| Compound | Space group | Case | Theory | out-of-plane strain ε_⊥ for the (0001) orientation [%] |
|---|---|---|---|---|
| 10H-carborundum | P3m1 | +1.2% isotropic strain within the (0001) plane | DFT-PBEsol | -0.251 |
| rhombohedral Ag2TaNbO6 | R3 | +3% isotropic strain within the (0001) plane | DFT-PBEsol | -3.168 |
| 1T-SnSe2 | P-3m1 | +2% biaxial strain in the (0001) plane | PBE+D3(BJ) | -2.506 |
| rhombohedral ordered AlAs0.5Sb0.5 | R3m | -0.5% isotropic strain within the (0001) plane | DFT-PBEsol | 0.275 |
| CuAlC2O6 | R-3 | +0.75% biaxial strain in the (0001) plane | DFT-PBEsol | -0.697 |
| MgGeN2 | R3m | -0.75% biaxial strain in the (0001) plane | DFT-PBEsol | 0.297 |
| rhombohedral Hf4WC5 | R-3m | -1% isotropic strain within the (0001) plane | DFT-PBEsol | 0.619 |
| InGa2AlSb4 | R3m | +1.5% biaxial strain in the (0001) plane | DFT (r2SCAN) | -0.718 |
| rhombohedral Fe2ScIn3S8 | R-3m | +0.75% isotropic strain within the (0001) plane | DFT-PBE | -0.638 |
| V2Sn3S8Se2 | P3m1 | -1.5% biaxial strain in the (0001) plane | PBE+D3(BJ) | 1.630 |
| hexagonal MnNiP | P-62m | -0.8% isotropic strain within the (0001) plane | DFT-PBE | 0.820 |
| Sc6InN7 | R-3m | +1.5% biaxial strain in the (0001) plane | DFT-PBEsol | -0.723 |